Computed values

Task: estimate the r2SCAN result for an O vacancy near the interface of orthorhombic Hf0.5Zr0.5O2(100) on amorphous Al2O3 (at a depth of 1.3 Å in amorphous Al2O3 from interface 1, 3-fold coordinated by Al) (remark: one site in one model; includes a wider rearrangement of the stack; not converged with the cell's size; a lower structure may be missing; the same calculation in HSE06 missed its lab check).
Answer: transition level above valence band of orthorhombic Hf0.5Zr0.5O2 (+2/0) 3.00 eV